Calculated properties

At the LDA level, the (100) surface of GaIn4As4Sb (space group I-4m2, tetragonal) (thickness t = 6.5 Å) shows an ionization potential of 4.74 eV.
At the r2SCAN+D3(BJ)-ATM level, the (100) surface of CdZn4S3Te2 (space group Imm2) (8.1 Å film) shows an ionization potential of 5.50 eV.
At the HSE06 level, the (100) surface of IrF4 (space group Fdd2, orthorhombic) (thickness t = 9.4 Å) shows an ionization potential of 7.57 eV.
According to WC, the (001) surface of NaIBr3 (space group P-1, triclinic) (thickness t = 16.1 Å) has an ionization potential of 6.47 eV.
At the r²SCAN level, the (100) surface of Tl5Br4I (space group C2/m) (13.5 Å film) shows an ionization potential of 5.61 eV.
According to HSE06, the (11-20) surface of RbGeSbBr6 (space group P312, trigonal) (thickness t = 3.6 Å) has an ionization potential of 6.50 eV.
According to HSE06, the (0001) surface of CmCl3 (space group P63/m, hexagonal) (thickness t = 4.1 Å) has an ionization potential of 8.74 eV.
According to HSEsol, the (010) surface of SnPb4Se2Te3 (space group Cm, monoclinic) (thickness t = 4.4 Å) has an ionization potential of 5.13 eV.
At the r²SCAN level, the (100) surface of NaRbO (space group P4/nmm, tetragonal) (thickness t = 4.0 Å) shows an ionization potential of 1.92 eV.
At the r2SCAN+D3(BJ) level, a sheet of W2S3Te (remark: doubtful) shows an ionization potential of 6.00 eV.
According to HSE06, the (11-20) surface of ScKSe2 (space group R-3m, rhombohedral) (thickness t = 3.9 Å) has an ionization potential of 5.72 eV.
At the PBEsol+D3(BJ) level, the (11-20) surface of BaSrSeTe (space group R3m) (9.3 Å film) shows an ionization potential of 4.13 eV.
At the r²SCAN level, the (11-20) surface of Cd2MgSe2Te (space group P3m1, trigonal) (thickness t = 4.4 Å) shows an ionization potential of 6.07 eV.
According to r2SCAN+rVV10, the (100) surface of HgAg2SI2 (space group Cmc21, orthorhombic) (thickness t = 13.6 Å) has an ionization potential of 6.16 eV.
At the HISS level, the (100) surface of perovskite YGaO3 (space group Pnma) (11.1 Å film) shows an ionization potential of 7.86 eV.
At the rMS-RPBEl level, a nanosheet of CaO4Cl2 (space group Ccce, orthorhombic) (1 monolayer) shows an ionization potential of 4.73 eV.